## wurtzite ZnO in P63mc, Ag on Zn's site next to N on O's site
r2SCAN results
binding energy Eb ((Ag_Zn–N_O)^0 from Ag_Zn^0 + N_O^0, positive = bound): 0.80 eV
binding energy Eb ((Ag_Zn–N_O)^- from Ag_Zn^- + N_O^0, positive = bound): 0.63 eV

## beta-Ga2O3 in C2/m, Al on Ga's site next to Mg on Ga's site
HSE06 results
binding energy Eb ((Al_Ga–Mg_Ga)^+ from Al_Ga^0 + Mg_Ga^+, positive = bound): 0.17 eV
binding energy Eb ((Al_Ga–Mg_Ga)^0 from Al_Ga^0 + Mg_Ga^0, positive = bound): 0.06 eV
binding energy Eb ((Al_Ga–Mg_Ga)^- from Al_Ga^0 + Mg_Ga^-, positive = bound): 0.02 eV

## monoclinic IGZO (InGaZnO4) in P2/m, F_O–Sn_Ga center, alloy with ordered site occupancy
r2SCAN results
binding energy Eb ((F_O–Sn_Ga)^2+ from F_O^+ + Sn_Ga^+, positive = bound): -0.82 eV

## corundum (alumina), Cl_O–Ga_Al center
HSE06 results
remark: some electrons of Ga_Al(-2) may be the host's own
binding energy Eb ((Cl_O–Ga_Al)^- from Cl_O^+ + Ga_Al^2-, positive = bound): 1.92 eV

## 4H-SiC in P63mc, Al on Si's site next to interstitial C
r2SCAN results
binding energy Eb ((Al_Si–C_i)^+ from Al_Si^- + C_i^2+, positive = bound): 1.33 eV
binding energy Eb ((Al_Si–C_i)^0 from Al_Si^- + C_i^+, positive = bound): 0.80 eV
binding energy Eb ((Al_Si–C_i)^- from Al_Si^- + C_i^0, positive = bound): 0.29 eV
binding energy Eb ((Al_Si–C_i)^2- from Al_Si^- + C_i^-, positive = bound): -0.19 eV

## cuprite (cuprous oxide), V_Cu–V_Cu center
HSE06 results
binding energy Eb (EF at the CBM, positive = bound): -0.40 eV

## sinoite (disilicon dinitride oxide), B_Si–F_O center
PBE0 results
binding energy Eb ((B_Si–F_O)^0 from B_Si^- + F_O^+, positive = bound): 2.80 eV

## HfO2 in Pca21, Ti on Hf's site next to a vacancy of Hf
r2SCAN results
remark: the host may rearrange around Ti_Hf–v_Hf(-1); Ti_Hf–v_Hf can rearrange into a lower defect; the host may rearrange around v_Hf(-1); v_Hf can rearrange into a lower defect
binding energy Eb ((Ti_Hf–V_Hf)^- from Ti_Hf^0 + V_Hf^-, positive = bound): 0.43 eV

## α-quartz SiO2 in P3221, C on Si's site next to Hf on Si's site
r2SCAN results
remark: C_Si–Hf_Si(-2) can rearrange into a lower defect; C_Si–Hf_Si(-2) has rearranged away from the named sites; the host may rearrange around C_Si–Hf_Si(-2); C_Si–Hf_Si can rearrange into a lower defect; some electrons of C_Si(-2) may be the host's own; the host may rearrange around C_Si(-2)
binding energy Eb ((C_Si–Hf_Si)^2- from C_Si^2- + Hf_Si^0, positive = bound): 2.31 eV

## wurtzite GaN in P63mc, B on Ga's site next to Fe on Ga's site
r2SCAN results
binding energy Eb ((B_Ga–Fe_Ga)^+ from B_Ga^+ + Fe_Ga^0, positive = bound): 0.54 eV
binding energy Eb ((B_Ga–Fe_Ga)^0 from B_Ga^0 + Fe_Ga^0, positive = bound): 0.04 eV
binding energy Eb ((B_Ga–Fe_Ga)^- from B_Ga^0 + Fe_Ga^-, positive = bound): 0.20 eV

## beta-silicon nitride in P63/m, C_Si–O_N center
HSE06 results
remark: the host may rearrange around O_N(0)
binding energy Eb (neutral defects, positive = bound): 2.67 eV

## rutile tin dioxide, N_O–H_i center
HSE06 results
remark: N_O–H_i(+5) may not be converged; the host may rearrange around N_O–H_i(+5); N_O(+4) may not be converged; the host may rearrange around N_O(+4)
binding energy Eb ((N_O–H_i)^5+ from N_O^4+ + H_i^+, positive = bound): -1.05 eV

## monoclinic ordered Hf0.5Zr0.5O2 in Pc, Mg_Hf–Sc_Hf center, alloy with ordered site occupancy
HSE06 results
remark: the host may rearrange around Mg_Hf–Sc_Hf(+2); the host may rearrange around Mg_Hf(+1); a lower state of Mg_Hf(+1) may be missing; the host may rearrange around Sc_Hf(+1)
binding energy Eb (Fermi level at the host's own trapped hole's level, positive = bound): 1.15 eV

## cubic boron nitride, C_B–V_B center
r2SCAN results
remark: v_B(-3) may not be converged
binding energy Eb ((C_B–V_B)^2- from C_B^+ + V_B^3-, positive = bound): 2.34 eV

## zincblende gallium arsenide, Ga_As–Sn_Ga center
r2SCAN results
remark: Ga_As–Sn_Ga(+1) can rearrange into a lower defect
binding energy Eb ((Ga_As–Sn_Ga)^+ from Ga_As^0 + Sn_Ga^+, positive = bound): 0.51 eV

## tetragonal hafnium silicate (HfSiO4) in I41/amd, Ti_Hf–Y_Hf center
PBE0 results
binding energy Eb ((Ti_Hf–Y_Hf)^+ from Ti_Hf^+ + Y_Hf^0, positive = bound): 0.53 eV
binding energy Eb ((Ti_Hf–Y_Hf)^0 from Ti_Hf^0 + Y_Hf^0, positive = bound): 0.20 eV
binding energy Eb ((Ti_Hf–Y_Hf)^- from Ti_Hf^0 + Y_Hf^-, positive = bound): 0.02 eV
binding energy Eb ((Ti_Hf–Y_Hf)^2- from Ti_Hf^- + Y_Hf^-, positive = bound): -0.32 eV
binding energy Eb ((Ti_Hf–Y_Hf)^3- from Ti_Hf^2- + Y_Hf^-, positive = bound): -0.65 eV

## diamond cubic Si in Fd-3m, Zn on Si's site next to interstitial Cu
HSE06 results
binding energy Eb ((Zn_Si–Cu_i)^+ from Zn_Si^0 + Cu_i^+, positive = bound): 0.75 eV
binding energy Eb ((Zn_Si–Cu_i)^0 from Zn_Si^- + Cu_i^+, positive = bound): 1.01 eV
binding energy Eb ((Zn_Si–Cu_i)^- from Zn_Si^2- + Cu_i^+, positive = bound): 1.28 eV

## zinc-blende CdTe in F-43m, As on Te's site next to As on Te's site
r2SCAN results
binding energy Eb ((As_Te–As_Te)^2- from As_Te^- + As_Te^-, positive = bound): -0.30 eV

## molybdenite (molybdenum disulfide) in P63/mmc, C_S–V_S center
HSE06 results
binding energy Eb ((C_S–V_S)^0 from C_S^0 + V_S^0, positive = bound): 1.36 eV
binding energy Eb ((C_S–V_S)^- from C_S^- + V_S^0, positive = bound): 1.17 eV
binding energy Eb ((C_S–V_S)^2- from C_S^- + V_S^-, positive = bound): 0.65 eV

## zincblende gallium phosphide in F-43m, S_P–V_P center
r2SCAN results
remark: S_P–v_P can rearrange into a lower defect; v_P can rearrange into a lower defect
binding energy Eb ((S_P–V_P)^2+ from S_P^+ + V_P^+, positive = bound): -0.13 eV

## diamond-cubic germanium in Fd-3m, In_Ge–In_Ge center
HSE06 results
binding energy Eb ((In_Ge–In_Ge)^0 from In_Ge^- + In_Ge^- + 2 h⁺, positive = bound): 0.13 eV
binding energy Eb ((In_Ge–In_Ge)^- from In_Ge^- + In_Ge^- + h⁺, positive = bound): -0.14 eV
binding energy Eb ((In_Ge–In_Ge)^2- from In_Ge^- + In_Ge^-, positive = bound): -0.70 eV

## c-indium oxide, Ti_In–O_i center
HSE06 results
binding energy Eb (Fermi level at the host's own trapped hole's level, positive = bound): -0.30 eV
binding energy Eb (EF at midgap, positive = bound): 0.76 eV
binding energy Eb (EF at the CBM, positive = bound): 1.32 eV
binding energy Eb (neutral defects, positive = bound): 0.78 eV

## w-aluminum nitride, Zn_Al–V_Al center
r2SCAN results
remark: Zn_Al–v_Al(+1) can rearrange into a lower defect; Zn_Al–v_Al can rearrange into a lower defect; v_Al can rearrange into a lower defect
binding energy Eb ((Zn_Al–V_Al)^+ from Zn_Al^0 + V_Al^+, positive = bound): 0.13 eV

## hexagonal lanthanum oxide in P-3m1, Al_La–Si_La center
r2SCAN results
binding energy Eb ((Al_La–Si_La)^2+ from Al_La^+ + Si_La^+, positive = bound): 0.00 eV
binding energy Eb ((Al_La–Si_La)^+ from Al_La^0 + Si_La^+, positive = bound): -0.04 eV
binding energy Eb ((Al_La–Si_La)^- from Al_La^0 + Si_La^-, positive = bound): 0.52 eV